crystal  symmetry  system  theory  remark  result
Pb3GeSe4  No. 12  -  r²SCAN+rVV10  -  mean bond length at the Ge site for 3-fold coordination 2.539 Å
SiO2  No. 12  -  DFT (r2SCAN)  -  lattice constant a 10.44 Å; lattice constant b 15.10 Å; cell length c 8.944 Å; conventional-cell β 105.5 deg
Hf5Ti2C7  C2/m  neutral C vacancy (site 4 of 4), 42-atom cell  HSE12  -  DOS within ~0.4 eV of EF 0.103 states/eV per atom
YSnSe2O  P4/nmm  neutral Se-on-Sn antisite, 30-atom cell  rVV10  doubtful  DOS within ~0.4 eV of EF 0.231 states/eV per atom
ordered In0.6Ga0.4Te  No. 139  -  DFT-PBEsol  -  heat of formation -0.25 eV per atom
Cu5PdY6(010) surface  No. 65  14.6 Å film  BEEF-vdW  -  electron work function 3.37 eV
PtCaAs(11-20) surface  No. 187  8.4 Å film  SG4  doubtful: it includes the strain energy of another functional's geometry  surface energy per unit area 1.08 J/m2
Sn3Au3Sr(010) surface  No. 59  11.2 Å film  SevenNet-0 (machine-learned potential)  -  surface energy per unit area 0.49 J/m2